HSE06 on r²SCAN geometries gives an O atom (bonded to 2 In and 2 Zn; 3.09 Å from the defect) at an O vacancy (charge +2; the missing O was bonded to 3 In and 2 Zn; nearest metals In at 2.5 Å, In at 2.5 Å, Zn at 2.5 Å, In at 2.6 Å and Zn at 2.7 Å) in amorphous In-Zn-O with In:Zn = 1:5 (remark: such values missed their lab check; a learned potential made the glass) an oxygen-17 quadrupolar coupling C_Q of 2.64 MHz.